At the r²SCAN level, Mg2Sc3SbO9 in P3 shows a magnetization M of 0.0 μ_B/atom. At the r²SCAN level, Cr2PaWO8 in P2 shows a magnetization M of 0.0 μ_B/atom. According to r2SCAN+rVV10, As4 Au2 Rb1 in No. 139 has a magnetization M of 0.0 μ_B/atom. According to r2SCAN+U, Li2NiTeO6 in Fdd2 has a magnetization M of 0.0 μ_B/atom. According to GGA-PBE, Cs3AgS in Pm-3m has a magnetization M of 0.0 μ_B/atom. According to r²SCAN, Fr2 Ge1 H6 in No. 225 has a magnetization M of 0.0 μ_B/atom. At the r²SCAN level, Gd2 O7 Os1 in No. 63 shows a magnetization M of 0.0 μ_B/atom. According to r2SCAN+U, F9 Ni2 Rb2 in No. 221 has a magnetization M of 0.0 μ_B/atom. According to r2SCAN+rVV10, ordered EuI1.5Br0.5 in No. 26 (remark: the magnetic order is undecided) has a magnetization M of 2.3 μ_B/atom. At the rev-vdW-DF2 level, CuBr-IV in P4/nmm shows a magnetization M of 0.0 μ_B/atom. At the r²SCAN level, ordered ScGa0.5Al0.5 in No. 38 (remark: the magnetic order is undecided) shows a magnetization M of 0.0 μ_B/atom. According to r2SCAN+rVV10, Bi3 Te10 Tl5 Tm2 in No. 166 (remark: 4f moments left out) has a magnetization M of 0.0 μ_B/atom. According to r2SCANh, Nd3 O7 Sb1 in No. 63 (remark: 4f moments left out) has a magnetization M of 0.0 μ_B/atom. According to r²SCAN, Be1 Ge1 Nb1 in No. 62 has a magnetization M of 0.0 μ_B/atom. At the r²SCAN level, K5 O3 Rb1 in No. 129 shows a magnetization M of 0.0 μ_B/atom. At the r²SCAN level, quadruple perovskite LaMn3Cr4O12 shows a magnetization M of 0.0 μ_B/atom. At the GGA-PBE level, Ti5MoCu2 in I4/mmm shows a magnetization M of 0.0 μ_B/atom. According to r²SCAN, K2LiAlAs2 in Ibam has a magnetization M of 0.0 μ_B/atom. At the HSE level, Al1 H1 Si1 Sr1 in No. 156 shows a magnetization M of 0.0 μ_B/atom. At the r²SCAN level, I1 Ir1 Se1 in No. 216 shows a magnetization M of 0.0 μ_B/atom. According to r2SCAN0, NaPO3 in P-1 has a magnetization M of 0.0 μ_B/atom. At the HSEsol level, Cu1 Ga1 Ge1 S4 in No. 82 shows a magnetization M of 0.0 μ_B/atom. According to PBE0, F6 Rb2 Zr1 in No. 87 has a magnetization M of 0.0 μ_B/atom. At the r2SCAN+rVV10 level, Gd1 N1 O2 Th1 in No. 164 shows a magnetization M of 0.0 μ_B/atom. At the HSE06+D3 level, Al1 F1 O1 in No. 14 shows a magnetization M of 0.0 μ_B/atom. At the r²SCAN level, Au1 Mn2 in No. 15 shows a magnetization M of 0.0 μ_B/atom. According to r²SCAN, Br2 In1 Tl1 in No. 51 has a magnetization M of 0.0 μ_B/atom. According to r2SCAN+rVV10, V2O5 in Cc has a magnetization M of 0.0 μ_B/atom. At the r2SCAN+U level, Cr1 F6 K2 Sn1 in No. 139 shows a magnetization M of 0.0 μ_B/atom. According to r²SCAN, Lu1 Pb1 in No. 221 has a magnetization M of 0.0 μ_B/atom. At the GGA-PBE level, Lu3 Pt1 in No. 221 shows a magnetization M of 0.0 μ_B/atom. At the r²SCAN level, F4 Na1 Pu1 in No. 174 (remark: the magnetic order is undecided) shows a magnetization M of 0.3 μ_B/atom.